DFT results

Crystal; Space group; Case; Functional; Remark; Result
OH/H-terminated Si(100)-(2×1) (one of each per dimer, all OH on the same side of the dimer row); -; "F atom (in F4S, which has no bond to the surface; bonded to S; accepting an H bond from O; one of 2 alike) of reacted SF6 (split into F4S (with no bond to the surface) and 2 × F (on Si)), coverage 0.85 per nm²"; r²SCAN ΔSCF on r²SCAN+rVV10 geometries; "not checked against measurements; other products may be lower"; "core-level F 1s binding-energy shift (relative to F bonded to S in gaseous SF6) -4.98 eV; initial-state part of the F 1s shift (relative to F bonded to S in gaseous SF6) -2.31 eV; final-state (screening) part of the F 1s shift (relative to F bonded to S in gaseous SF6) -2.67 eV"
α-cristobalite SiO2(101) with OSiMe3 and OH coverages of 2.4 and 2.4 nm⁻²; -; F atom (bonded to Si of the surface) of reacted NF3 (split into CH3F2N (with CH3 from the slab, with no bond to the surface) and F (on Si)), coverage 0.61 per nm²; HSE06 ΔSCF on r²SCAN+rVV10 geometries; "not checked against measurements; one of several forms of this termination; other products may be lower"; core-level F 1s binding-energy shift (relative to F bonded to N in gaseous NF3) -3.94 eV
monoclinic HfO2; P21/c; F on O's site next to interstitial F, charge 0, on the O site with 3 Hf at 2.04 to 2.14 Å, atom: F with 1 F at 2.21 Å, 3 Hf at 2.24 to 2.47 Å and 7 O at 2.36 to 2.85 Å, part of the defect; HSE06 ΔSCF on r²SCAN geometries; such values missed their lab check, which had only other elements; core-level F 1s binding-energy shift (relative to F on O's site at charge +1) -1.85 eV
alpha-aluminium oxide; R-3c; F(O)–Cl(O) center, charge 0, atom: F with 2 Al at 1.75 to 1.88 Å and 2 O at 2.28 Å, part of the defect; r²SCAN ΔSCF; such values missed their lab check, which had only other elements; "core-level F 1s binding-energy shift (relative to F on O's site at charge +1) -2.80 eV; initial-state part of the F 1s shift (relative to F on O's site at charge +1) -2.70 eV; final-state (screening) part of the F 1s shift (relative to F on O's site at charge +1) -0.10 eV"